* dissociation of adsorbed Ru(PF$_3$)$_2$ into adsorbed Ru(PF$_3$) and PF$_3$ on the Ru/Si-terminated (110) surface of CsCl-structured RuSi bearing 14.4 Si atoms per nm², 0.97 nm² cell: r²SCAN+rVV10//rev-vdW-DF2 (remark: the same calculation in rev-vdW-DF2 missed its lab check on clean surfaces' barriers; an adsorbed state may be short-lived; the barrier may be too high, as the path starts above the reactants' lowest state; the surface itself rearranges) activation energy of the reverse reaction from the separately adsorbed products 1.15 eV